rhombohedral YOF [R-3m] by r2SCAN+U, at the ground state's structure → estimated depth of the Ce³⁺ 5d level below the conduction band edge 0.68 eV